Simulation summary

We ran SevenNet-l3i5 (machine-learned potential) on CuGaSi2O6 (R3) (+2% biaxial strain in the (0001) plane) and found that its strain energy is 10.38 meV atom⁻¹ and its mean in-plane stress σ∥ (positive = tensile) is 8.952 GPa.

We ran SCAN on Pb2CdSnS4 (R3m) (on the lattice of Pb2CdSnSe4) and found that its theoretical min. direct gap is 1.284 eV.

When rhombohedral NbRuCoAl₉ (R3) is calculated with PET-OMat-S (machine-learned potential), the enthalpy of formation is -0.26 eV/atom.

We ran GGA-PBEsol on trigonal Mn₃Si₂Te₆ (P-31c) (at 4.5 GPa) (remark: not the ground state) and found that its magnetization M is 0.85 μB/atom.

When AuAgCl6 (P312) (+0.75% biaxial strain in the (0001) plane) is calculated with r²SCAN, the strain energy is 0.230 meV atom⁻¹ and the mean in-plane stress σ∥ (positive = tensile) is 0.356 GPa.

We ran rSCAN on hexagonal Zr₄SiCdC₂ (P-6m2) (remark: doubtful: it includes the strain energy of another functional's geometry) and found that its enthalpy of formation is -0.78 eV/atom.

When ReFe2Si (Fm-3m) is calculated with HSE, the largest on-site spin moment is 1.554 μB.

When monoclinic C₁₀H₁₀Cl₄N₂Pt (C2/m) (at 6 GPa) is calculated with LDA, the conduction-band effective mass is 1.88 m₀.

When orthorhombic LaPdInGa₂ (Imm2) (+1.5% biaxial strain in the (100) plane) is calculated with SevenNet-l3i5 (machine-learned potential), the volume is 22.2 A^3/atom.

We ran r²SCAN on orthorhombic Mn₄GaAl₃ (Pmmm) (spins alternating (100) planes) and found that its volume is 13.9 A^3/atom.

We ran LAK on HfPd4Al3 (R-3m) and found that its enthalpy of formation is -0.71 eV/atom.

When triclinic C₁₄H₁₆Cl₂N₂O₆ (P-1) (at 1.5 GPa) is calculated with evGW@r²SCAN, the theoretical energy band gap is 4.56 eV.